Simulation summary

crystal, system, measured, functional, γ_surf [J/m^2]
cubic TaC(001) surface, 11.1 Å thick layer, TaC (phase not stated): mean surface energy 1.29 J/m² (1373 K), PET-OMAD-S (machine-learned potential), 1.65